Calculated properties

Compound & Functional & Remark & Reaction energy (each species adsorbed separately) [eV] \\
\hline
reaction Zr(MeCp)2(CH3)* → Zr(MeCp)2* + CH3* on Si-terminated ZrSi2(021) (axes c < a < b) & rev-vdW-DF2 & this method puts whole depositions too far uphill & -1.17 \\